Simulation summary

At the DFT-r2SCAN level, ordered Sn₀.₅Si₀.₅ (#1) shows an average DOS within approximately ±0.4 eV of the Fermi level of 0.101 states/eV per atom.